First-principles data

Calculations on Cl_{i} diffusion in WC (tungsten carbide) (P-6m2, #187) (at rest Cl takes a site of C and pushes that atom out, at the highest saddle for diffusion in three dimensions, Cl next to 4 C and 4 W) with r2SCAN yield a minimum Cl-C distance of 2.08 angstrom, a minimum Cl-W distance of 2.08 angstrom and a distance between the Cl atom and the closest C site of the perfect lattice of 1.64 angstrom.